{"compound": "ZnSnO3 in non-crystalline form", "system": "reaction Sn-O + HF → Sn-F + H-O of one molecule with one Sn-O bond, saddle-point configuration, one Sn–O bond (2.05 Å) picked for low saddle-point energy, attacked Sn bound to 6 O, leaving O shared by 3 Sn, angles of 109° and 144° with this bond", "method": "r2SCAN+rVV10", "remark": "a learned potential made the glass; the attacked bond doesn't fully break", "Sn···O separation of the attacked centre and the leaving atom [Å]": 2.16, "separation between the Sn under attack and the incoming molecule's F [Å]": 2.74, "d(F_molecule–H_transferred) [Å]": 1.27, "separation between the departing oxygen and the hydrogen being transferred [Å]": 1.12}